First-principles data

Ag1 Zn4 (space group C2/m), (100) surface plane, 11.8 Å slab / DFT-r2SCAN / mean distance to the nearest neighbour: 2.596 Å / distance between the film's outermost nuclei: 10.18 Å / shortest distance between two atoms: 2.519 Å
S1 Sb1 Sc2 (space group R3m), (11-20) surface plane, 5.6 Å slab / DFT-r2SCAN / mean distance to the nearest neighbour: 2.600 Å / distance between the film's outermost nuclei: 4.596 Å / shortest distance between two atoms: 2.499 Å